Calculated properties

We ran SevenNet-0 (machine-learned potential) on CaCe3Se4 in Cmmm (remark: without LO-TO splitting) and found that its top zone-centre optical mode is 172 cm-1.
We ran GGA-PBEsol on NbAg₇ in Fm3̄m (remark: without LO-TO splitting) and found that its top zone-centre optical mode is 189 cm-1.
We ran PET-OMat-S (machine-learned potential) on PtCo5Al6 in Cmmm (remark: without LO-TO splitting) and found that its top zone-centre optical mode is 387 cm-1.
When Sc₂GeO₅ in C2/c is calculated with r2SCAN meta-GGA (remark: without LO-TO splitting), the top zone-centre optical mode is 848 cm-1.
When CuN2 in R-3m (on the lattice of CuO2) is calculated with r²SCAN+D3(BJ) (remark: without LO-TO splitting), the top zone-centre optical mode is 584 cm-1.
We ran GGA-PBEsol on TaV₄W₅ in P4/mmm (remark: without LO-TO splitting) and found that its top zone-centre optical mode is 325 cm-1.
When MnRu in Pm3̄m is calculated with PET-OMat-S (machine-learned potential) (remark: without LO-TO splitting), the top zone-centre optical mode is 221 cm-1.
We ran GGA-PBEsol on Ti₄NiAg in P4/mmm (remark: without LO-TO splitting) and found that its top zone-centre optical mode is 318 cm-1.
When CaAu₄Sn in F4̄3m is calculated with PET-OMat-S (machine-learned potential) (remark: without LO-TO splitting), the top zone-centre optical mode is 185 cm-1.
We ran SevenNet-l3i5 (machine-learned potential) on TiTlBr₆ in R3̄ (remark: without LO-TO splitting) and found that its top zone-centre optical mode is 191 cm-1.
When MgCeNi₂P₂ in P3̄m1 is calculated with GGA-PBEsol (remark: without LO-TO splitting), the top zone-centre optical mode is 347 cm-1.
When LaSc₃Se₆ in Imm2 is calculated with MACE-MPA-0+D3(BJ) (machine-learned potential) (remark: without LO-TO splitting), the top zone-centre optical mode is 249 cm-1.
We ran PET-OMat-S (machine-learned potential) on Ta₄SnC₂As in P6̄m2 (remark: without LO-TO splitting) and found that its top zone-centre optical mode is 634 cm-1.
When Al4NP2As in Pmm2 is calculated with GGA-PBEsol (remark: without LO-TO splitting), the top zone-centre optical mode is 514 cm-1.
We ran DFT-LDA on KSrAs in P4/nmm (remark: without LO-TO splitting) and found that its top zone-centre optical mode is 166 cm-1.
We ran GGA-PBEsol on Cs₂AlGaS₄ in C2 (remark: without LO-TO splitting) and found that its top zone-centre optical mode is 473 cm-1.
We ran PET-OMat-S (machine-learned potential) on Ti₂Co₃Cu in R3̄m (remark: without LO-TO splitting) and found that its top zone-centre optical mode is 394 cm-1.
When Hf4InC3 in P63/mmc is calculated with MACE-MPA-0 (machine-learned potential) (remark: without LO-TO splitting), the top zone-centre optical mode is 629 cm-1.
When Pb4H6Cl10Si4 in P-1 (at 4.5 GPa) is calculated with r²SCAN+D3(BJ) (remark: without LO-TO splitting), the top zone-centre optical mode is 1894 cm-1.
When Mg4PdZn2 in R-3m is calculated with PET-OMat-S (machine-learned potential) (remark: without LO-TO splitting), the top zone-centre optical mode is 258 cm-1.
We ran PET-OMat-S (machine-learned potential) on As₄SSe₅ in C2/m (remark: without LO-TO splitting) and found that its top zone-centre optical mode is 252 cm-1.
When C10H10Cl2CdN6O2 in P-1 (at 1 GPa) is calculated with r²SCAN+D3(BJ) (remark: without LO-TO splitting), the top zone-centre optical mode is 3560 cm-1.
When Pt₂PdNi₃ in P3m1 is calculated with GGA-PBEsol (remark: without LO-TO splitting), the top zone-centre optical mode is 282 cm-1.
We ran r²SCAN+D3(BJ) on C12H12O4 in C2/m (at 4.5 GPa) (remark: without LO-TO splitting) and found that its top zone-centre optical mode is 3266 cm-1.